Simulation summary

Within HSE06, the strontium calcium ruthenium hydride Sr₅CaRu₃H₁₈ [#44] is found to have a calculated VBM–CBM gap of 3.69 eV.